Simulation summary

## GaAl2AsSb2 (P3m1), ε_biax = -2.25% in the (0001) plane
PBE results
strain energy per atom: 11.12 meV per atom
direction-averaged in-plane stress σ_ip (positive for tension): -2.899 GPa

## Si5C4Ge (Cm), under +6.75% shear between [100] and [010]
GFN1-xTB (tight binding) results
strain energy per atom: 13.86 meV per atom
shearing stress (τ): 4.927 GPa

## Zn2SSe (P63mc), +2% biaxial strain in the (0001) plane
Stillinger-Weber (force field) results
strain energy per atom: 6.892 meV per atom
direction-averaged in-plane stress σ_ip (positive for tension): 2.565 GPa

## cubic barium metastannate, ε_biax = -1.5% in the (111) plane
r²SCAN results
strain energy per atom: 7.258 meV per atom
direction-averaged in-plane stress σ_ip (positive for tension): -5.243 GPa

## Si3Ge2Sn (P3m1), +2.25% uniaxial strain along [1-100], other dimensions held
GFN1-xTB (tight binding) results
strain energy per atom: 3.853 meV per atom
σ (uniaxial, tension positive): 2.288 GPa

## PdAuSn8 (C222), +0.75% biaxial strain in the (001) plane
PBE results
strain energy per atom: 0.613 meV per atom
direction-averaged in-plane stress σ_ip (positive for tension): 0.623 GPa

## Co5Pt2Cu (P3m1), ε_biax = +0.5% in the (0001) plane
EAM (force field) results
strain energy per atom: 0.527 meV per atom
direction-averaged in-plane stress σ_ip (positive for tension): 1.415 GPa

## CoNi2Si6 (Immm), (001)-plane biaxial strain: +3%, cell clamped out of plane
GFN1-xTB (tight binding) results
strain energy per atom: 18.76 meV per atom
direction-averaged in-plane stress σ_ip (positive for tension): 6.077 GPa

## LiCuBr2, sheet, +0.5% uniaxial strain in its plane, at right angles to a shortest lattice vector
LDA results
strain energy per atom: -0.011 meV per atom
in-plane uniaxial stress (+ tensile, − compressive): 0.107 N/m

## SiGe7 (P-43m), ε_biax = +1.6% in the (111) plane
PBEsol results
strain energy per atom: 5.838 meV per atom
direction-averaged in-plane stress σ_ip (positive for tension): 2.441 GPa

## LaBCO (Pmmm), -1% uniaxial strain parallel to [001]
PBE results
strain energy per atom: 0.633 meV per atom
σ (uniaxial, tension positive): -1.236 GPa

## WMoS3Te (P3m1), ε_biax = -1.5% in the (0001) plane
PET-OMat-S+D3(BJ) (machine-learned potential) results
strain energy per atom: 6.251 meV per atom
direction-averaged in-plane stress σ_ip (positive for tension): -3.550 GPa

## SnPbGeSi3N8 (Pm), (001)-plane biaxial strain: +2%, cell clamped out of plane
PBE results
strain energy per atom: 8.398 meV per atom
direction-averaged in-plane stress σ_ip (positive for tension): 5.276 GPa

## antiperovskite Na3OCl, ε_biax = -2% in the (001) plane
LDA results
strain energy per atom: 4.864 meV per atom
direction-averaged in-plane stress σ_ip (positive for tension): -2.285 GPa

## In4Al2P3Sb3 (P3m1), +2.25% uniaxial strain parallel to [0001]
PBE results
strain energy per atom: 4.027 meV per atom
σ (uniaxial, tension positive): 1.954 GPa

## TiNi2AuZn2 (P4mm), -1.6% biaxial strain in the (100) plane
PBE results
remark: doubtful
strain energy per atom: 1.761 meV per atom